r²SCAN (Freysoldt) gives vacancy (CN = 4 site) neighboring Ti (ZrO₂ host, Δμ(O) = −2 eV) a thermal ionisation energy of the first trapped electron of 1.46 eV, an ionic relaxation energy for the first excess electron of 1.01 eV, a first-electron optical trap depth of 2.47 eV and a U_eff of 0.257 eV.